Calculated properties

Compound, Symmetry, System, Functional, Remark, Result
GaAlIn2SbAs3, Cm, -, r²SCAN+SOC, -, formation energy -0.4 eV/atom
Ga4Ir2Sc, R-3m, -, r²SCAN+SOC, -, volume 16 Å³/atom
Ag2CdSiSTe3, Cm, -, r2SCAN meta-GGA, without LO-TO splitting, highest zone-center phonon frequency 454 cm-1
SnHfSi2O8, I-4m2, -, PET-OMat-S (machine-learned potential), -, volume 11 Å³/atom
In2Ba2O5, C2/m, -, r²SCAN+D3(BJ)-ATM, doubtful, hole mass (harmonic mean over directions) 1.535 m_e
AlGa2PAs2, P3m1, ε_biax = -0.75% in the (0001) plane, PET-OMat-S (machine-learned potential), -, mean lattice thermal conductivity at 300 K 28.84 W/(m K); lattice thermal conductivity across the c axis at 300 K 31.86 W/(m K); lattice thermal conductivity along the c axis at 300 K 22.79 W/(m K); mean lattice thermal conductivity at 300 K with a single isotope of each element 29.26 W/(m K)
Ge-I, -, at 3 gigapascals, HSE06 hybrid DFT, -, calculated smallest direct gap 1.176 eV
Ti6CN5, R32, -, r²SCAN+rVV10, -, volume 10 Å³/atom